First-principles data

Ta3NbC4 [C2/m], +3% biaxial strain in the (001) plane
functional: PBEsol
density of states within about 0.2 eV of the Fermi level: 0.347 states/eV per atom
energy relative to the unstrained cell: 41.18 meV/atom
mean in-plane stress, positive in tension: 19.12 GPa

KRbCr2O3 [R-3m, rhombohedral], under 3 GPa pressure
functional: LDA
density of states within about 0.2 eV of the Fermi level: 0.797 states/eV per atom
spin polarisation near the Fermi level: 52.17 %
largest spin moment on one atom: 3.188 μB

ordered W0.5Mo0.5Se0.5Te1.5 [P3m1, trigonal], under +1.5% shear between [11-20] and [1-100]
functional: HSE06@PBE
calculated smallest direct gap: 1.538 eV

ordered Ba0.5Sr0.5ZrO3 [Pmm2, orthorhombic]
functional: PBEsol
remark: without LO-TO splitting
top optical phonon: 750 cm-1

V5CN4 [I4/m, tetragonal]
functional: GFN1-xTB (tight binding)
volume: 8.4 Å³/atom

Ga2AlNP2 [Imm2, orthorhombic], under 10 GPa pressure
functional: PBE
calculated band gap: 0.52 eV

ordered Ba0.5Sr0.5TiO3 [P4/mmm, tetragonal]
functional: PBE
remark: doubtful
hole mass (harmonic mean over directions): 1.150 m_e

KLaTi2O6 [Amm2, orthorhombic]
functional: PBE
remark: doubtful
hole mass (harmonic mean over directions): 1.282 m_e